DFT results

cubic boron nitride, vacancy–S defect pair (V(B)–S(N)), charge +1, spin 1/2, about Cs symmetry, nucleus: B with 3 N at 1.53 to 1.55 Å and 1 S at 1.88 Å, 3.1 Å from the atom with the most spin, mean of 2 alike / DFT-HSE06 (remark: may be spin-contaminated) / boron-11 quadrupole coupling constant (QCC) 1.17 MHz / ηQ 0.27 / Voronoi atomic spin population ρ 0.047 electrons / net s-electron spin within the atom's projector augmented-wave sphere 0.004 electrons / l = 1 component of the spin population in the atom's PAW sphere 0.029 electrons